{"compound": "V4Pt5Pd", "space_group": "P4/mmm", "system": "Ir substituting for Pt (site 3 of 3), 20% Ir", "method": "PBEsol", "density of states within about 0.4 eV of the Fermi level [states/eV per atom]": 0.847}
{"compound": "In2PSb", "space_group": "P-1, #2", "method": "OFR2", "density of states within about 0.4 eV of the Fermi level [states/eV per atom]": 0.316}
{"compound": "V2NiAu intermetallic", "space_group": "P4/mmm, #123", "system": "neutral Ni vacancy, 32-atom cell", "method": "MVS", "density of states within about 0.4 eV of the Fermi level [states/eV per atom]": 1.052}
{"compound": "Ba2AgIn3Sn4 intermetallic", "space_group": "P-4m2, #115", "system": "neutral Ag antisite on the In site (5-fold site), 30-atom cell", "method": "BEEF-vdW", "density of states within about 0.4 eV of the Fermi level [states/eV per atom]": 0.381}
{"compound": "SmRu3B2 (samarium ruthenium boride)", "space_group": "P6/mmm, #191", "method": "PBEsol", "density of states within about 0.4 eV of the Fermi level [states/eV per atom]": 1.639, "spin polarisation near the Fermi level [%]": 61.55, "largest spin moment on one atom [μB]": 5.387}
{"compound": "MnGa4 intermetallic", "space_group": "R-3m, #166", "system": "Ta-for-Mn substitution, 1 in 6", "method": "PBEsol", "density of states within about 0.4 eV of the Fermi level [states/eV per atom]": 0.338, "spin polarisation near the Fermi level [%]": 6.34, "net spin moment of the cell [μB]": 0.638, "largest spin moment on one atom [μB]": 0.831}
{"compound": "ZrZnGa2 intermetallic", "space_group": "P4/mmm, #123", "system": "neutral Zn vacancy, 32-atom cell", "method": "r²SCAN+SOC", "density of states within about 0.4 eV of the Fermi level [states/eV per atom]": 0.251}
{"compound": "β-W", "system": "substitutional Li (12-fold site), 1 in 32", "method": "r²SCAN", "density of states within about 0.4 eV of the Fermi level [states/eV per atom]": 0.422}
{"compound": "VW5N6", "space_group": "P-6m2", "system": "neutral W vacancy (site 2 of 3), 48-atom cell", "method": "r²SCAN+SOC", "density of states within about 0.4 eV of the Fermi level [states/eV per atom]": 0.388}
{"compound": "MgHf2In3", "space_group": "P4/mmm", "method": "WC", "density of states within about 0.4 eV of the Fermi level [states/eV per atom]": 0.549}
{"compound": "Ni3Sn intermetallic", "space_group": "P63/mmc, #194", "system": "Zn-for-Sn substitution, 1 in 6", "method": "LDA", "remark": "doubtful: the average over energy may be far from the value at the Fermi level itself, and can even change the other way", "density of states within about 0.4 eV of the Fermi level [states/eV per atom]": 1.014}
{"compound": "Pt2Si (platinum silicide)", "space_group": "I4/mmm, #139", "method": "r²SCAN", "density of states within about 0.4 eV of the Fermi level [states/eV per atom]": 0.252, "shear modulus (Hill average) [GPa]": 79.42, "Young's modulus (Hill average) [GPa]": 213.5, "elastic constant C11 [GPa]": 327.5, "elastic constant C12 [GPa]": 221.8, "elastic constant C13 [GPa]": 171.8}
{"compound": "La3PdGe3 (lanthanum palladium germanide)", "space_group": "Imm2, #44", "system": "neutral Pd vacancy, 35-atom cell", "method": "PBEsol", "density of states within about 0.4 eV of the Fermi level [states/eV per atom]": 0.792}
{"compound": "Ta4MoSe10 (tantalum molybdenum selenide)", "space_group": "Cm, #8", "system": "Sb-for-Ta substitution (site 3 of 4), 1 in 12", "method": "HSE06+D3(BJ)", "remark": "doubtful: the cell isn't fully relaxed", "density of states within about 0.4 eV of the Fermi level [states/eV per atom]": 0.373}
{"compound": "TaPtSSe3", "space_group": "P3m1", "system": "Sb substituting for Se (site 3 of 3), 1 in 12", "method": "r²SCAN+rVV10", "density of states within about 0.4 eV of the Fermi level [states/eV per atom]": 0.446}
{"compound": "HfTi2In intermetallic", "space_group": "P4/mmm, #123", "system": "Pb-for-In substitution, 1 in 8", "method": "OFR2", "density of states within about 0.4 eV of the Fermi level [states/eV per atom]": 1.219}
{"compound": "MgSc3Pt2 intermetallic", "space_group": "Pmc21, #26", "system": "Hf-for-Sc substitution (site 1 of 3), 1 in 12", "method": "r²SCAN", "density of states within about 0.4 eV of the Fermi level [states/eV per atom]": 0.744}
{"compound": "VAl12 intermetallic", "space_group": "Im-3, #204", "method": "HSE12s+SOC", "density of states within about 0.4 eV of the Fermi level [states/eV per atom]": 0.406}
{"compound": "Zr5Ge3", "space_group": "P63/mcm", "system": "Cr substituting for Ge, 16.7% Cr", "method": "HSE12s", "density of states within about 0.4 eV of the Fermi level [states/eV per atom]": 0.491}
{"compound": "Hf4FeIr3 intermetallic", "space_group": "I4/mmm, #139", "method": "r²SCAN", "density of states within about 0.4 eV of the Fermi level [states/eV per atom]": 0.551, "spin polarisation near the Fermi level [%]": 20.20, "largest spin moment on one atom [μB]": 2.040}
{"compound": "Mo3VS3Se5", "space_group": "P3m1, #156", "system": "Te-for-Se substitution (site 4 of 5), 1 in 15", "method": "r²SCAN", "density of states within about 0.4 eV of the Fermi level [states/eV per atom]": 0.207, "spin polarisation near the Fermi level [%]": -11.49, "net spin moment of the cell [μB]": 3.063, "largest spin moment on one atom [μB]": 1.056}
{"compound": "Mg6VFeO8", "space_group": "P4/mmm", "method": "PBEsol", "density of states within about 0.4 eV of the Fermi level [states/eV per atom]": 0.293, "spin polarisation near the Fermi level [%]": -12.32, "largest spin moment on one atom [μB]": 3.190}
{"compound": "CaTiIr2Ge (calcium titanium iridium germanide)", "space_group": "I-4m2, #119", "system": "neutral Ir vacancy, 25-atom cell", "method": "MS0", "density of states within about 0.4 eV of the Fermi level [states/eV per atom]": 0.666}
{"compound": "Mg3Y3ZnSi2 (magnesium yttrium zinc silicide)", "space_group": "P-62m, #189", "method": "PBEsol", "density of states within about 0.4 eV of the Fermi level [states/eV per atom]": 0.463}